Simulation summary

compound, symmetry, system, theory, remark, result, experiment
Hf6FeCo2N6, Fmmm, -, r2SCAN, -, density of states within about 0.4 eV of the Fermi level 0.228 states/eV per atom; spin polarisation near the Fermi level 21.43 %; energy of mixing from Hf2CoN2 and Hf2FeN2 in the I4/mmm structure 3.290 meV/atom, -
Zr2TiIr2RhIn3, Amm2, -, r2SCAN+SOC, doubtful: it includes the strain energy of another functional's geometry, energy of mixing from Zr3Ir2RhIn3 and Ti3Ir2RhIn3 in the P-62m structure 13.82 meV/atom, -
ZrW4Mo5, P4/mmm, "(110) surface, 4.5 Å film", vdW-DF3-opt2, -, density of states within about 0.2 eV of the Fermi level 1.058 states/eV per atom, -
ZrSn4S10, C2/m, "atomically thin sheet, 1 layer", r2SCAN+D3(BJ)-ATM, -, calculated band gap 1.30 eV, -
Ni2In3, P-3m1, "gold atom occupying a nickel lattice site (Au(Ni)), 1 in 12", MACE-MPA-0 (machine-learned potential), -, substitution energy 0.28 eV, -
WMo4Si3, I4/mcm, "(101)-oriented surface, 6.6 Å film", HSE06, -, work function 4.38 eV, -
MgHg2SeTe2, Cm, "(010) surface, 4.5 Å film", HSE06, -, calculated smallest direct gap 2.473 eV, -
TaMo8, I4/mmm, -, SevenNet-0 (machine-learned potential), -, shear modulus (Hill average) 31.46 GPa; Young's modulus (Hill average) 90.37 GPa; elastic constant C11 288.2 GPa; elastic constant C12 204.1 GPa; elastic constant C13 208.0 GPa; elastic constant C33 309.7 GPa, -
IrSn4, P4/nbm, "(100)-oriented surface, 6.3 Å film", WC, -, density of states within about 0.2 eV of the Fermi level 0.538 states/eV per atom, -
Ba2Se3, P-1, -, PBEsol+D3(BJ), -, calculated band gap 1.19 eV, -
In2BSb3, I-4m2, -, SevenNet-l3i5 (machine-learned potential), -, volume 29.5 Å³ per atom, -
CdHgZnS3, P1, "gallium atom occupying a zinc lattice site (Ga(Zn)), 1 in 4", PET-OMat-S+D3(BJ) (machine-learned potential), -, substitution energy 0.31 eV, -
Ru9Zn7Sb8, Fm-3m, "magnesium atom occupying a zinc lattice site (Mg(Zn)) (8-fold site), 1 in 7", HSE06, -, substitution energy 0.57 eV, -
Zr3Au, P4/mmm, "(110)-oriented surface, 4.5 Å film", PET-OMAD-S (machine-learned potential), -, surface energy 1.41 J/m², -
Ta6Nb, R-3, "(10-11) surface, 8.2 Å film", vdW-DF, -, density of states within about 0.2 eV of the Fermi level 1.262 states/eV per atom, -
tetragonal AgInS2, -, "tellurium atom occupying a sulfur lattice site (Te(S)), 1 in 16", HSE06, -, calculated widest gap near the Fermi level 1.417 eV; calculated gap between filled and empty levels 1.417 eV, "undoped AgInS2 (chalcopyrite, I-42d): band gap 1.87 eV (300 K)"
MnCu4S5, I-4, "(100)-oriented surface, 8.1 Å film", HSE06, -, magnetic moment 0.10 μB per atom, -
Ca6Ag5PdAl9, P1, far pair, r2SCAN, -, shortest distance between the two Pd atoms 5.428 Å, -
TiTaB3, Cmcm, "(001)-oriented surface, 10.7 Å film", HSE06, -, calculated band gap 0.00 eV, -
Zr10Ga6C, P-31m, "neutral boron in an interstitial position (B(i)), 34-atom cell", HISS, -, density of states within about 0.4 eV of the Fermi level 0.512 states/eV per atom, -
Sc3PtAu2In3, P31m, "copper atom occupying a gold lattice site (Cu(Au)), 1 in 6", r2SCAN, -, lattice constant a 7.594 Å; lattice constant c 3.575 Å; mean distance from the doped site to its 9 nearest neighbours 2.863 Å; change in volume per atom -0.831 %, -
La4Pd2Sn5, C2/m, "(110)-oriented surface, 8.6 Å film", vdW-DF-C09, doubtful: it includes the strain energy of another functional's geometry, surface energy 1.34 J/m², -
RuCoCu2Al6, P3m1, "(11-20)-oriented surface, 4.1 Å film", r2SCAN, -, density of states within about 0.2 eV of the Fermi level 0.659 states/eV per atom, -
delafossite LaCuO2, -, "rhodium atom occupying a copper lattice site (Rh(Cu)), 1 in 8", PBEsol, -, net spin moment of the cell 2 μB; largest spin moment on one atom 1.427 μB, -
Mg2AuSn, P4/mmm, "Ag substituting for Au, 1 in 8", r2SCAN+rVV10, -, density of states within about 0.4 eV of the Fermi level 0.309 states/eV per atom, -
CaLa2Ni4Ga2, C2/m, "Co substituting for Ni (4-fold site), 1 in 12", HSE06, -, density of states within about 0.4 eV of the Fermi level 0.480 states/eV per atom, -
Ti2NbMoC4, R-3m, "(11-20)-oriented surface, 4.6 Å film", HSE06, -, calculated band gap 0.00 eV, -
Zr2TaSiC4, P3m1, "P substituting for Si, 1 in 4", HSE06, doubtful: it includes the strain energy of another functional's geometry, substitution energy 1.46 eV, -
Y3RuAl3Sn2, P-62m, -, r2SCAN, -, lattice constant a 7.231 Å; lattice constant c 4.363 Å; density 5.766 g/cm³; mean distance to the nearest neighbour 2.800 Å; shortest distance between two atoms 2.682 Å, -
SrCa3Zn2, P4mm, "(110)-oriented surface, 7.9 Å film", r2SCAN, doubtful, density of states within about 0.2 eV of the Fermi level 0.876 states/eV per atom, -
La2FeCoO6, R-3, "(11-20)-oriented surface, 10.9 Å film", HSE06, -, mean distance to the nearest neighbour 1.996 Å; distance between the film's outermost nuclei 10.20 Å; shortest distance between two atoms 1.820 Å, -
TiCo2Sn, P4/mmm, "(110)-oriented surface, 8.7 Å film", PBEsol, doubtful, largest spin moment on one atom 0.269 μB, -